triclinic C$_{16}$H$_{24}$CoN$_{2}$O$_{14}$S$_{2}$ (space group P-1) by HSE06 => computed band gap 2.3 eV
orthorhombic YIr$_{2}$Al$_{5}$ (space group Immm) by r2SCAN => reflectance (450 nm) 57 %, reflectance (550 nm) 58 %, reflectance (633 nm) 58 %, reflectance (650 nm) 58 %
Fe5CoRh2 (space group I4/mmm) by r2SCAN => site moments (Co) 1.98 μB, site moments (Rh) 0.98 μB
monoclinic Li$_{3}$Mn(HPO$_{4}$)(PO$_{4}$) (space group P2$_{1}$) by r2SCAN+U => energy above hull 34 meV/atom, density 2.92 g/cm³
triclinic Ba$_{2}$Cr$_{5}$S$_{10}$ (space group P-1) by r2SCAN => states at the Fermi level per eV per atom of its element (Ba 5d) 0.056, states at the Fermi level per eV per atom of its element (Cr 3d) 0.28, states at the Fermi level per eV per atom of its element (S 3p) 0.29
orthorhombic Pd$_{3}$GeSe (space group Pmc2$_{1}$) by r2SCAN => field gradient Vzz (Ge) 11.3 ×10²¹ V/m², field gradient's asymmetry (Ge) 0.13, quadrupole coupling size (Ge) 53.3 MHz, highest NQR line (Ge) 8.88 MHz, field gradient Vzz (Se) -8.61 ×10²¹ V/m², field gradient's asymmetry (Se) 0.83
orthorhombic CaSn (space group Cmcm) by r2SCAN => formation energy -0.7 eV per atom
tetragonal BiCuCr$_{2}$O$_{8}$ (space group I-4m2) by r2SCAN+U => electrons per atom (filled shells, Bi 6s) 1.7, band centre from the valence band top (filled shells, Bi 6s) -8.55 eV, electrons per atom (filled shells, Bi 6p) 1.0, band centre from the valence band top (filled shells, Bi 6p) -5.61 eV, electrons per atom (filled shells, Cu 3d) 9.8, band centre from the valence band top (filled shells, Cu 3d) -0.45 eV